{"formula": "bixbyite In2O3", "sg": "#206", "case": "W(In), In(C2) site, q = +3, without phonon-carrier scattering, n_def = 1e20 cm⁻³", "xc": "HSE06 (partly with r²SCAN force constants) + T-matrix and Boltzmann transport", "remark": "the same calculation in r2SCAN missed its lab check on dopants that give free carriers", "mean inverse phonon lifetime at 0.5 THz from the defect mass difference alone [ns⁻¹]": 0.0054, "mean inverse phonon lifetime at 1 THz from the defect mass difference alone [ns⁻¹]": 0.095, "mean inverse phonon lifetime at 1.5 THz from the defect mass difference alone [ns⁻¹]": 0.58, "mean inverse phonon lifetime at 2 THz from the defect mass difference alone [ns⁻¹]": 2.6, "mean inverse phonon lifetime at 3 THz from the defect mass difference alone [ns⁻¹]": 21, "mean inverse phonon lifetime at 4 THz from the defect mass difference alone [ns⁻¹]": 24}